DFT results

compound, space group, system, functional, remark, result
cobalt disilicide, "Fm-3m, #225", Zr on Si's site near Si on Co's site, PBEsol + defect scattering theory, not checked against measurements, residual resistivity in the dilute limit 18.9 μΩ cm per at.%
Al2Sc, "Fd-3m, #227", "added Sc atom, on an Al site, having kicked out the Al atom", LAK + defect scattering theory, "not checked against measurements; less reliable, as a host atom has left its site", residual resistivity in the dilute limit 46.2 μΩ cm per at.%
titanium monosilicide, "Pnma, #62", pair made of a H interstitial defect and a vacant Ti site, RPBE + defect scattering theory, "not checked against measurements; only the initial slope, as a whole at.% may add far less", residual resistivity in the dilute limit (averaged over directions) 94.4 μΩ cm per at.%
Ru2Al3, "I4/mmm, #139", "pair made of an O interstitial defect and a vacant Al site, empty 2a site of the Al sublattice", RPBE + defect scattering theory, "not checked against measurements; only metastable, as the same atoms are lower as a pair", residual resistivity in the dilute limit (averaged over directions) 53.7 μΩ cm per at.%
OsAl, "Pm-3m, #221", Cl at a vacancy of Os near Os on Al's site, PBEsol + defect scattering theory, not checked against measurements; spin-orbit coupling would change it, residual resistivity in the dilute limit 15.3 μΩ cm per at.%
Ni2Al3, "P-3m1, #164", "C at a vacancy of Ni near Ni on Al's site, replacing a single Al atom at Wyckoff position 2d", RPBE + defect scattering theory, not checked against measurements; another form has nearly the same energy, residual resistivity in the dilute limit (averaged over directions) 27.8 μΩ cm per at.%
Al3Ni, Pnma, "interstitial N next to a vacancy of Al, vacancy on the 4c Al site", r²SCAN + defect scattering theory, not checked against measurements; a host atom left its site as it relaxed, residual resistivity in the dilute limit (averaged over directions) 47.3 μΩ cm per at.%; residual resistivity in the dilute limit (along a) 51.3 μΩ cm per at.%; residual resistivity in the dilute limit (along b) 35.7 μΩ cm per at.%; residual resistivity in the dilute limit (along c) 54.8 μΩ cm per at.%
Al2Ti, Cmmm, "interstitial C next to a vacancy of Al, vacancy on the 4j Al site, with the a axis shorter than b", r²SCAN + defect scattering theory, not checked against measurements, residual resistivity in the dilute limit (averaged over directions) 32.1 μΩ cm per at.%; residual resistivity in the dilute limit (along a) 25.0 μΩ cm per at.%; residual resistivity in the dilute limit (along b) 31.8 μΩ cm per at.%; residual resistivity in the dilute limit (along c) 39.3 μΩ cm per at.%
calcium disilicide, "R-3m, #166", "pair made of a Cl interstitial defect and a vacant Si site, vacancy at the Si 6c site, NN shell Si at 2.38 Å", PBEsol + defect scattering theory, not checked against measurements, residual resistivity in the dilute limit (averaged over directions) 82.7 μΩ cm per at.%
niobium trialuminide, "I4/mmm, #139", "pair made of a N interstitial defect and a vacant Nb site, D0₂₂ phase", r²SCAN + defect scattering theory, "not checked against measurements; only the initial slope, as a whole at.% may add far less", residual resistivity in the dilute limit (averaged over directions) 134 μΩ cm per at.%; residual resistivity in the dilute limit (along a) 160 μΩ cm per at.%; residual resistivity in the dilute limit (along c) 83.1 μΩ cm per at.%
Al6Re, "Cmcm, #63", "Cl substituting for Al in an off-center position, Al-8f site", PBEsol + defect scattering theory, "not checked against measurements; only the initial slope, as a whole at.% may add far less; only metastable, as the same atoms are lower as a pair", residual resistivity in the dilute limit (averaged over directions) 85.5 μΩ cm per at.%
hafnium monosilicide, "Pnma, #62", "added Hf atom, on a Si site, having kicked out the Si atom", r²SCAN + defect scattering theory, "not checked against measurements; only the initial slope, as a whole at.% may add far less; less reliable, as a host atom has left its site; spin-orbit coupling would change it", residual resistivity in the dilute limit (averaged over directions) 124 μΩ cm per at.%; residual resistivity in the dilute limit (along a) 121 μΩ cm per at.%; residual resistivity in the dilute limit (along b) 112 μΩ cm per at.%; residual resistivity in the dilute limit (along c) 140 μΩ cm per at.%
hafnium disilicide, "Cmcm, #63", pair made of an O interstitial defect and a vacant Hf site, PBEsol + defect scattering theory, not checked against measurements; another form may be the real one; another form has nearly the same energy, residual resistivity in the dilute limit (averaged over directions) 74.1 μΩ cm per at.%
CuAl, "C2/m, #12", "pair made of a N interstitial defect and a vacant Al site, V_Al on Wyckoff 4i with nearest neighbor Cu at 2.43 Å, β = 125°", r²SCAN + defect scattering theory, "not checked against measurements; less reliable, as a host atom has left its site; probably only metastable against splitting into two defects", residual resistivity in the dilute limit (averaged over directions) 24.7 μΩ cm per at.%; residual resistivity in the dilute limit (along a) 30.4 μΩ cm per at.%; residual resistivity in the dilute limit (along b) 19.4 μΩ cm per at.%; residual resistivity in the dilute limit (along c) 22.3 μΩ cm per at.%
lithium aluminide, "Fd-3m, #227", O_Li-derived rearranged defect, r²SCAN + defect scattering theory, not checked against measurements; a host atom left its site as it relaxed, residual resistivity in the dilute limit 117 μΩ cm per at.%
Pt2Si, I4/mmm, rearranged defect that began as C on Pt's site, r²SCAN + defect scattering theory, not checked against measurements; a host atom left its site as it relaxed, residual resistivity in the dilute limit (averaged over directions) 20.5 μΩ cm per at.%; residual resistivity in the dilute limit (along a) 25.8 μΩ cm per at.%; residual resistivity in the dilute limit (along c) 9.83 μΩ cm per at.%